Calculated properties

pristine tungsten (110) substrate, C atom (bonded to H and 2 C, and to W of the surface; C-C 1.45 to 1.46 Å, C-surface W 2.19 Å; one of 2 alike) of intact adsorbed pyridine, adsorbate coverage of 0.88 per nm² / PBEsol ΔSCF on r2SCAN+rVV10 geometries (remark: not checked against measurements) / core-level C 1s binding-energy shift (relative to C bonded to H and 2 C in gaseous pyridine, the lower in binding energy of 2 such, after adding the adsorbate-free surface's work function) -1.80 eV
hydroxylated monoclinic HfO$_2$ ($\bar{1}$11) facet with 2.3 terminal OH and 2.3 μ-OH groups per nm², C atom (in C4H12N2Sn; bonded to 3 H and N; one of 4 alike) of the adsorbed product of the step O-H* + O-Sn(NMe2)3* → (O)2Sn(NMe2)2* + HNMe2 (earlier: Sn(NMe2)4 binds at O-H and loses NMe2 as HNMe2), adsorbate coverage of 0.76 per nm² / HSE06 ΔSCF on r2SCAN+rVV10 geometries (remark: not checked against measurements; the product may have lower forms) / C 1s core-level shift relative to C bonded to 3 H and N in gas-phase Sn(NMe2)4 -0.35 eV
a-SiO$_2$ (4.1 OH/nm²), C atom (in C8H26N4Zr; bonded to 3 H and N; one of 8 alike) of reacted Zr(NMe2)4 (turned into C8H26N4Zr (with H2 from the slab, on O)), adsorbate coverage of 0.69 per nm² / PBEsol ΔSCF on r2SCAN+rVV10 geometries (remark: not checked against measurements; one small patch, and a learned potential made the glass; the surface is metastable, as it has a lower form; other products may be lower) / C 1s core-level shift (CLS) vs. gas-phase Zr(NMe2)4 C bonded to 3 H and N, mean of 8 alike atoms 0.47 eV